Formula & Space group & Theory & Result \\
\hline
HfZr2Ir2CuAl3 & Amm2 & r2SCAN meta-GGA & interband part of Im ε(ω) at a photon energy of 0.5 eV 14; interband part of Im ε(ω) at a photon energy of 0.75 eV 28; interband part of Im ε(ω) at a photon energy of 1 eV 44; interband part of Im ε(ω) at a photon energy of 1.25 eV 39; interband part of Im ε(ω) at a photon energy of 1.5 eV 38; interband part of Im ε(ω) at a photon energy of 2 eV 23 \\
Mg6Ag5Bi & Immm & r2SCAN meta-GGA & interband part of Im ε(ω) at a photon energy of 3 eV 7.4; interband part of Im ε(ω) at a photon energy of 5 eV 2.5 \\
Ca2ZnAl & Amm2 & r2SCAN meta-GGA & interband part of Im ε(ω) at a photon energy of 3 eV 5.3; interband part of Im ε(ω) at a photon energy of 5 eV 4.8 \\
Sc6Sb2As3Te & C2/m & r2SCAN meta-GGA & interband part of Im ε(ω) at a photon energy of 3 eV 15; interband part of Im ε(ω) at a photon energy of 5 eV 8.1 \\